Calculated properties

La3LuAl4O12 (lanthanum lutetium aluminum oxide) (space group #229) was studied in AM05 (remark: doubtful: it includes the strain energy of another functional's geometry), where its alloy formation enthalpy from the Pm-3m parent compounds LaAlO3 and LuAlO3 equals 3.885 meV atom⁻¹.